Simulation summary

BaMn₃O₆ (P2₁/c) | r2SCAN+U | shear modulus of elasticity: 39 GPa | Young's modulus E: 102 GPa